DFT results

| Compound | Symmetry | System | Theory | Remark | Result |
|---|---|---|---|---|---|
| rutile TiO2 with 1 Zn for Ti and 1 O vacancy in 12 formula units | - | lowest arrangement found, stress-free, space group Pm, the ideal rutile cell's axes a ≤ b, single domain at 0 K and fixed strain | DFT-LDA | the same calculation in r2SCAN+rVV10 missed its lab check; the cell is polar, so this may be a frozen ferroelectric's response; undoped rutile TiO2 comes out much too soft | permittivity between fields of ±1 MV/cm (along c) 189; polarization induced by 1 MV/cm (along c, in the stiffer sense) 13.66 μC/cm²; energy density stored at 1 MV/cm (along c, in the stiffer sense) 5.64 J/cm³; polarization induced by 1 MV/cm (along c, in the softer sense) 19.57 μC/cm²; energy density stored at 1 MV/cm (along c, in the softer sense) 8.45 J/cm³ |
| face-centred cubic Al(111) contact with a 4-atomic-layer rocksalt-structure TiN(001) interlayer | - | bottom/middle/top, coincidence cell of 12:10:12 surface cells, strained by ≤ 3.7%, parallel close-packed rows, top and bottom leads aligned | r2SCAN meta-GGA | this method missed its lab check; an idealized interface | work of adhesion (between the TiN and the upper Al) 0.92 J/m² |
| anatase TiO2 with 1 Al for Ti and 1 P for Ti in 16 formula units | - | lowest arrangement found, stress-free, space group P1 | DFT (PBEsol) | not checked against measurements | lowest zone-center optical phonon (48-atom cell, no LO-TO splitting) 56 cm-1; highest zone-center optical phonon (48-atom cell, no LO-TO splitting) 1035 cm-1 |
| single gas-phase pair of neutral V and Rb atoms | - | most stable electronic state found within the spin-unrestricted approach | scalar-relativistic r2SCAN | - | net number of unpaired spins (2 Å apart) 6; net number of unpaired spins (2.2 Å apart) 6; net number of unpaired spins (2.4 Å apart) 6; net number of unpaired spins (2.6 Å apart) 4; net number of unpaired spins (2.8 Å apart) 4 |
| amorphous phase of InGaZnO4 (270 K/ps quench) | - | Zn atom (bonded to 3 O and 1 H; to 4 O without the defect; 1.66 Å from the defect) at an O vacancy holding one H (charge -1; as H on metal; the missing O was bonded to 1 In and 3 Zn; nearest metals In at 1.6 Å, In at 1.8 Å, Zn at 2.0 Å, Zn at 3.6 Å and In at 3.9 Å) | LAK on r2SCAN geometries | such values missed their lab check; a learned potential made the glass; metals trap two of the electrons, and in HSE06 such forms are almost never as stable as charge +1; includes a lasting rearrangement of the glass | quadrupole coupling C_Q of ⁶⁷Zn 20.9 MHz |
| alpha-Al2O3 | R-3c | F on O's site next to a vacancy of Al, charge 0, spin 1, about C1 symmetry, nucleus: Al with 6 O at 1.84 to 2.00 Å, 1.87 Å from the atom with the most spin | PBEsol on HSE06 geometries | the isotropic part lacks core polarization | isotropic ²⁷Al hyperfine coupling a -8.34 MHz; axial ²⁷Al hyperfine coupling b (A∥ = a + 2b) 0.40 MHz |
| gallium zinc oxide (amorphous, 1 Ga per 1 Zn) | - | O atom (bonded to 2 Ga and 2 Zn at 1.86 to 2.23 Å), quenched structure 1, no defects | r2SCAN meta-GGA | such values missed their lab check; a learned potential made the glass | quadrupole coupling C_Q of ¹⁷O 4.32 MHz; field-gradient asymmetry η 0.47 |
| single gas-phase pair of neutral Na and Cr atoms | - | most stable electronic state found within the spin-unrestricted approach | scalar-relativistic r2SCAN | - | expectation value of S² (1.6 Å apart) 8.93; expectation value of S² (1.8 Å apart) 8.94; expectation value of S² (2 Å apart) 8.95; expectation value of S² (2.2 Å apart) 8.97; expectation value of S² (2.4 Å apart) 9.00; expectation value of S² (2.6 Å apart) 9.05 |
| [CrF2(OH)(H2O)3] species in an aqueous medium | - | octahedral, S = 3/2 | ωB97M-V/SMD//B3LYP-D4 with no outer waters | - | HOMO energy -9.732 eV; LUMO energy (may be a diffuse state) 0.564 eV; continuum solvation energy -189.8 kJ/mol; dipole moment 10.16 D |
| Br⁻ formation via the gas-phase ion-pair process SeBr + e → Br⁻ + Se⁺ + e | - | - | CCSD(T)//ωB97X-D3(BJ) | not checked against measurements | thermochemical threshold energy at 0 K 8.54 eV |
| 5-layer stack of WS2 in AbA CaC BcB CaC AbA stacking | - | stacking sequence read from the bottom up, capital letters denote anions | optB86b-vdW | not checked against measurements | valence band maximum relative to the vacuum above -5.395 eV; conduction band minimum relative to the vacuum above -4.283 eV |
| H-covered Ru(0001) (1 ML, fcc sites) | - | reaction H2 → H* + H*, surface cell area 1.01 nm² | r2SCAN+rVV10 | not checked against measurements; the product is barely a minimum | reaction energy (from the separated reactants to the adsorbed products) 0.68 eV |
| gaseous MnMe(CO)3 | - | name: tricarbonyl(methyl)manganese | B2GP-PLYP-D3(BJ)//ωB97X-D3(BJ) | not checked against measurements; the double hybrid and the other functionals disagree; spin-contaminated | anion vertical detachment energy 1.03 eV |
| orthorhombic ZrO2 (zirconium(IV) oxide) | No. 29 | rhodium substituting for zirconium (RhZr) | HSE06 hybrid DFT | less sure for a partly filled d or f shell; the host's gap may be too narrow | transition level above valence band (-1/-2) 3.57 eV; transition level below conduction band (-1/-2) 1.96 eV; transition level above valence band (-2/-3) 4.00 eV; transition level below conduction band (-2/-3) 1.53 eV |
| aminated (001) surface of monoclinic HfO2, with 3.8 bridging NH2 and 3.8 bridging OH per nm² | - | etch step *Hf + *NH2 + HF(g) + H2O(g) → *Hf-F + H2O(g) + NH3(g) (HF turning NH2 into NH3, with H2O as the proton's relay), 1.06 nm² supercell | r2SCAN+rVV10 | the surface is metastable, as it has a lower form | length of the new Hf-F bond in the product 1.98 Å |
| gas-phase dissociative electron attachment e⁻ + Mo(NtBu)F → MoF⁻ + NtBu | - | - | ωB97M-V//ωB97X-D3(BJ) | not checked against measurements; a ground state's spin is unsure | thermochemical threshold energy at 0 K 3.79 eV |